Calculated properties

Co1 Fe3 Mg2 Sc6 in I4mm / r2SCAN (remark: doubtful: the cells may be in different spin or electronic states, so their differences needn't come from the stated change) / near-Fermi-level density of states (DOS, window half-width ≈ 0.4 eV) 0.635 states/eV per atom / highest zone-center phonon frequency of the computed cell 317.6 cm-1 / ΔH_mix relative to MgSc3Co2 (P4/mmm) and MgSc3Fe2 (P4/mmm) 5.422 meV/atom